Ca2YGa6 (P6/mmm), (10-10) surface, 12.7 Å film by r2SCAN (remark: doubtful: it includes the strain energy of another functional's geometry) -> surface formation energy 1.01 J/m²
La8AgSn2 (C2/m), (100) surface, 9.4 Å film by PET-MAD-S 1.6 (machine-learned potential) -> surface formation energy 0.86 J/m²
Br3CdTl(001) (Pnma), 7.6 Å film by WC (remark: doubtful: it includes the strain energy of another functional's geometry) -> surface formation energy 0.13 J/m²
MgO4Zn3(010) (P2_1/m), 7.5 Å film by rigid-ion Morse (force field) -> surface formation energy 1.96 J/m²
Co2IrTi3(110) (P4/mmm), 8.3 Å film by r2SCAN (remark: doubtful: it includes the strain energy of another functional's geometry) -> surface formation energy 2.13 J/m²
MnNiP(001) (P4/nmm), 11.6 Å film by HSE06 (remark: doubtful: it includes the strain energy of another functional's geometry) -> surface formation energy 0.95 J/m²
GeMnTa(10-10) (P-62m), 5.6 Å film by HSE06 (remark: doubtful: it includes the strain energy of another functional's geometry) -> surface formation energy 2.43 J/m²
U2AsN2 (P-3m1), (11-20) surface, 7.6 Å film by LDA -> surface formation energy 1.81 J/m²
HfPtZn(100) (Cmcm), 8.6 Å film by r2SCAN -> surface formation energy 2.02 J/m²
Al2AuBaGe(100) (I4mm), 8.9 Å film by HSE06 (remark: doubtful: it includes the strain energy of another functional's geometry) -> surface formation energy 0.87 J/m²
HfSiTi(10-10) (P-62m), 6.0 Å film by PET-OMat-S (machine-learned potential) -> surface formation energy 2.15 J/m²
AuScY2(010) (Imm2), 12.7 Å film by r2SCAN -> surface formation energy 1.04 J/m²
Pt2RuSc3(110) (P4/mmm), 7.0 Å film by PBEsol -> surface formation energy 1.74 J/m²
Al2C(10-10) (P6_3/mmc), 13.5 Å film by HSE06 (remark: doubtful: it includes the strain energy of another functional's geometry) -> surface formation energy 1.28 J/m²
AsPSr2Zn(100) (Cmc2_1), 6.3 Å film by PBEsol -> surface formation energy 0.98 J/m²
Al4CdSSb4(11-20) (R3m), 8.7 Å film by HSE06 -> surface formation energy 0.55 J/m²
FeSbZr(11-20) (P6_3mc), 4.3 Å film by HSE06 (remark: doubtful: it includes the strain energy of another functional's geometry) -> surface formation energy 1.01 J/m²
Y5SiSe4 (I4/m), (100) surface, 4.5 Å film by LDA (remark: doubtful: it includes the strain energy of another functional's geometry) -> surface formation energy 1.20 J/m²
Ca2SrZn3(110) (P4/mmm), 5.2 Å film by MACE-MPA-0 (machine-learned potential) -> surface formation energy 0.51 J/m²
CoMnS3(010) (P2_1/m), 8.2 Å film by HSE06 (remark: doubtful: it includes the strain energy of another functional's geometry) -> surface formation energy 1.08 J/m²
Co3SiTi2(10-10) (P6_3/mmc), 4.1 Å film by optB88-vdW (remark: doubtful: it includes the strain energy of another functional's geometry) -> surface formation energy 2.92 J/m²
Ga3Pt3Sc(10-11) (R-3), 11.0 Å film by HISS (remark: doubtful: it includes the strain energy of another functional's geometry) -> surface formation energy 1.48 J/m²
LaP2Rh2(100) (P4/nmm), 10.4 Å film by HSE06 (remark: doubtful: it includes the strain energy of another functional's geometry) -> surface formation energy 1.07 J/m²
C3Si2Ta(100) (I-4m2), 4.8 Å film by PET-OMAD-S (machine-learned potential) -> surface formation energy 2.13 J/m²
P2ScZr(11-20) (R-3m), 9.2 Å film by HSE06 (remark: doubtful: it includes the strain energy of another functional's geometry) -> surface formation energy 1.63 J/m²
NiPd2(001) (Immm), 12.2 Å film by PET-OMat-S (machine-learned potential) -> surface formation energy 1.66 J/m²
rutile MoO2(110) (P4_2/mnm), 6.5 Å film by PBEsol (remark: doubtful) -> surface formation energy 0.83 J/m²
BaPo(110) (Fm-3m), 10.0 Å film by r2SCAN+D4+SOC (remark: doubtful: it includes the strain energy of another functional's geometry) -> surface formation energy 0.56 J/m²
Cu2Pt3(10-10) (P-3m1), 4.7 Å film by BEEF-vdW (remark: doubtful: it includes the strain energy of another functional's geometry) -> surface formation energy 1.83 J/m²
BaGe2Pd(10-10) (R-3m), 12.4 Å film by MACE-MPA-0 (machine-learned potential) -> surface formation energy 0.74 J/m²
CGaTi2(11-20) (R3m), 7.6 Å film by HSE06 (remark: doubtful: it includes the strain energy of another functional's geometry) -> surface formation energy 2.58 J/m²
PS2Y3(10-10) (P-3m1), 13.5 Å film by PBEsol -> surface formation energy 1.43 J/m²